DFT results

With MACE-MPA-0 (machine-learned potential), we obtain for tetragonal ordered TiFeRhAl0.5Ga0.5 (space group No. 115) a shear modulus (Hill average) of 92.00 GPa, a Young's modulus (Hill average) of 238.5 GPa, an elastic constant C11 of 326.8 GPa, an elastic constant C12 of 114.9 GPa, an elastic constant C13 of 145.8 GPa and an elastic constant C33 of 290.8 GPa.

Calculations on Pt3Ag7 (space group C2/m) with v2-sregTM yield a calculated band gap of 0.00 eV.

In experiments on unstrained WO3 (P21/c), the band gap is 2.7 eV (indirect). Calculations on alpha-tungstic oxide (space group No. 130) (-0.75% axial strain in the [001] direction) with HSE06 yield a calculated band gap of 2.10 eV.

With r2SCAN, we obtain for Sn2Si4C3Ge3 (space group Pmm2) a longest distance from Sn to its first shell of neighbours of 2.255 Å.

With PET-OMat-S (machine-learned potential), we obtain for tetragonal NOV4 (space group No. 109) a bulk modulus of 118 GPa.

Calculations on tetragonal BaFLiSe (space group No. 129) with r2SCAN yield a calculated band gap of 3.69 eV.

Calculations on cubic CoCuP (cobalt copper phosphide) (space group No. 216) with PET-OMat-S (machine-learned potential) yield a lowest optical phonon at the zone centre (negative if imaginary) of 216.5 cm⁻¹.

With PBEsol, we obtain for trigonal MgCd2Se3 (magnesium cadmium selenide) (space group No. 156) (using the MgCd2S3 cell parameters) (remark: without LO-TO splitting) a highest zone-center phonon of 343 cm⁻¹.

With SCAN, we obtain for a free-standing 2D crystal of W2MoS6 (tungsten molybdenum sulfide) an electron affinity of 4.35 eV.

With r2SCAN, we obtain for Cu2C3S3 (space group P-1) (at 6 GPa) a density of states within about 0.4 eV of the Fermi level of 0.214 states/eV per atom.

With LDA, we obtain for trigonal diiron silicide (space group No. 164) (-0.8% axial strain in the [0001] direction) an energy relative to the unstrained cell of 0.834 meV/atom and a uniaxial stress, positive in tension of -3.517 GPa.

When Ar (solid, Fm-3m) is measured, the electron mass is 0.45 m_e (from Wannier series of CH3I impurity, impurity exciton spectra). Calculations on bcc argon (space group No. 229) with HSEsol yield an electron effective mass of 0.61 electron masses.

Experimentally, TaS2 (hexagonal) has a formation enthalpy of -354 kJ/mol, or -1.223 eV/atom (298 K). Calculations on cubic tantalum(IV) sulfide (space group No. 205) with r²SCAN+D3(BJ) yield a formation energy of -0.84 eV per atom.

Calculations on trigonal AlAsIn2P2 (space group No. 156) ((0001) plane strained biaxially by -1.6%) with r2SCAN yield an electron effective mass of 0.10 electron masses.

With MACE-MPA-0 (machine-learned potential), we obtain for trigonal LuAlSi2 (lutetium aluminum silicide) (space group No. 164) a shear modulus (Hill average) of 37.72 GPa, a Young's modulus (Hill average) of 99.29 GPa, an elastic constant C11 of 125.6 GPa, an elastic constant C12 of 66.23 GPa, an elastic constant C13 of 71.13 GPa and an elastic constant C33 of 144.5 GPa.

With HSE06, we obtain for monoclinic BaCl6Te (space group No. 5) a calculated smallest direct gap of 2.947 eV.